monoclinic FeGe2MgO6 in C2/c, no. 15 / r2SCAN / quadrupole splitting of ⁵⁷Fe: 2.71 mm/s